Computed values

Q: What does r2SCAN give for Cu₄SbP₁₀ in No. 160?
A: The plasma frequency is 2.72 eV, the Fermi-surface rms average of v_F is 5.17 ×10⁵ m/s, the ρ_0λ product is 35.8 ×10⁻¹⁶ Ω m², the smallest principal plasma frequency is 2.04 eV, the maximum plasma frequency is 3.01 eV and the resistivity–mean free path product along the best axis is 28.5 ×10⁻¹⁶ Ω m².

Q: What does r2SCAN give for Ag₃Zn₄ in No. 176?
A: The width of the hyperbolic frequency range is 0.00 eV and the ⟨ε_2^inter⟩ (800–2500 nm) is 51.